Calculated properties

crystal & system & method & remark & position of the maximum in the electron ionisation cross-section [eV] \\
\hline
gaseous SeH(OSiMe3) & name: hydrido(trimethylsiloxo)selenium & binary-encounter-Bethe (BEB) theory on Hartree-Fock orbitals with an ωB97M-V threshold & not checked against measurements & 72 \\
gaseous InMe2(OSiMe3) & name: dimethyl(trimethylsiloxo)indium & binary-encounter-Bethe (BEB) theory on G0W0 levels//ωB97X-D3(BJ) & not checked against measurements & 73 \\
gaseous Al(vinyl)Cl2 & name: dichloro(vinyl)aluminium & binary-encounter-Bethe (BEB) theory on G0W0 levels//ωB97X-D3(BJ) & not checked against measurements & 68 \\
gaseous SeMe(OSiMe3) & name: methyl(trimethylsiloxo)selenium & binary-encounter-Bethe (BEB) theory on G0W0 levels//ωB97X-D3(BJ) & not checked against measurements & 70 \\
gaseous Se(NMe2)2 & name: bis(dimethylamido)selenium & binary-encounter-Bethe (BEB) theory on G0W0 levels//ωB97X-D3(BJ) & not checked against measurements & 70 \\
gaseous SnClI2 & name: chlorodiiodotin & binary-encounter-Bethe (BEB) theory on G0W0 levels//ωB97X-D3(BJ) & not checked against measurements & 54 \\
gaseous ZnEt(nPr) & name: ethyl(propyl)zinc & binary-encounter-Bethe (BEB) theory on G0W0 levels//ωB97X-D3(BJ) & not checked against measurements & 76 \\
gaseous SiH2(OEt)2 & name: diethoxysilane & binary-encounter-Bethe (BEB) theory on G0W0 levels//ωB97X-D3(BJ) & not checked against measurements & 78 \\
gaseous SiH3(OH) & name: silanol & binary-encounter-Bethe (BEB) theory on G0W0 levels//ωB97X-D3(BJ) & not checked against measurements & 76 \\
gaseous GaMe2Et & name: ethyldimethylgallium & binary-encounter-Bethe (BEB) theory on G0W0 levels//ωB97X-D3(BJ) & not checked against measurements & 72 \\
gaseous SiH3(iBu) & name: isobutylsilane & binary-encounter-Bethe (BEB) theory on G0W0 levels//ωB97X-D3(BJ) & not checked against measurements & 69 \\
gaseous CN & name: cyano radical & binary-encounter-Bethe (BEB) theory on G0W0 levels//ωB97X-D3(BJ) & not checked against measurements & 86 \\
gaseous Si(OEt)3 & name: triethoxosilicon & binary-encounter-Bethe (BEB) theory on G0W0 levels//ωB97X-D3(BJ) & not checked against measurements & 78 \\
gaseous ZnEt(nBu) & name: butyl(ethyl)zinc & binary-encounter-Bethe (BEB) theory on G0W0 levels//ωB97X-D3(BJ) & not checked against measurements & 76 \\
gaseous CF3CF2CHF2 & name: 1,1,1,2,2,3,3-heptafluoropropane & binary-encounter-Bethe (BEB) theory on G0W0 levels//ωB97X-D3(BJ) & not checked against measurements & 118 \\
gaseous AsH2(NiPr2) & name: (diisopropylamino)arsine & binary-encounter-Bethe (BEB) theory on G0W0 levels//ωB97X-D3(BJ) & not checked against measurements & 70 \\
gaseous PH2(OSiMe3) & name: (trimethylsiloxy)phosphine & binary-encounter-Bethe (BEB) theory on G0W0 levels//ωB97X-D3(BJ) & not checked against measurements & 71 \\
gaseous P(SiMe3)Cl2 & name: dichloro(trimethylsilyl)phosphine & binary-encounter-Bethe (BEB) theory on Hartree-Fock orbitals with an ωB97M-V threshold & not checked against measurements & 69 \\
gaseous Si(CH2Ph)F3 & name: (benzyl)trifluorosilane & binary-encounter-Bethe (BEB) theory on G0W0 levels//ωB97X-D3(BJ) & not checked against measurements & 83 \\
gaseous Si(allyl)F3 & name: (allyl)trifluorosilane & binary-encounter-Bethe (BEB) theory on G0W0 levels//ωB97X-D3(BJ) & not checked against measurements & 91 \\
gaseous Sb(SH)3 & name: tris(sulfanyl)antimony & binary-encounter-Bethe (BEB) theory on G0W0 levels//ωB97X-D3(BJ) & not checked against measurements & 58 \\
gaseous Si(O)HMe & name: hydrido(methyl)oxosilicon & binary-encounter-Bethe (BEB) theory on G0W0 levels//ωB97X-D3(BJ) & not checked against measurements & 75 \\
gaseous SnCl2(NHMe2) & name: dichloro(dimethylamine)tin & binary-encounter-Bethe (BEB) theory on G0W0 levels//ωB97X-D3(BJ) & not checked against measurements & 66 \\
gaseous Si(SiMe3)F2 & name: difluoro(trimethylsilyl)silicon & binary-encounter-Bethe (BEB) theory on G0W0 levels//ωB97X-D3(BJ) & not checked against measurements & 76 \\